Calculated properties

4H-SiC, Al_{Si}-Cl_{C} associate, 4H, charge state -1, S = 1/2, hexagonal C and quasi-cubic Si sites, approximately C1 symmetry / PBEsol on HSE06 geometries / total aluminum spin population 0.00 electrons / total carbon spin population 0.31 electrons / total chlorine spin population 0.02 electrons / total silicon spin population 0.67 electrons